| crystal | space group | measured | theory | remark | enthalpy of formation [eV/atom] |
|---|---|---|---|---|---|
| Zr6GeBi2 | P-62m | - | PET-OMat-S (machine-learned potential) | - | -0.48 |
| Sr2Ca2SO3 | Imm2 | - | DFT-HSE06 | - | -2.56 |
| Fe9Al2In10 | C2 | - | PET-OMat-S (machine-learned potential) | - | 0.07 |
| RbLi2AcBiSb | C2/m | - | r2SCAN+D3(BJ) | - | -0.92 |
| Mo2AsP2 | Cm | - | DFT-r2SCAN | - | -0.46 |
| CdSn4Te5 | I4/mmm | - | DFT-PBEsol | - | -0.28 |
| beta-platinum dioxide | Pnnm | PtO2 (phase not stated): formation enthalpy = -134 kJ/mol (298 K) | DFT (LDA) | doubtful: it includes the strain energy of another functional's geometry | -0.86 |
| Ta5W4Zn | P4/mmm | - | r2SCAN+SOC | doubtful: it includes the strain energy of another functional's geometry | -0.07 |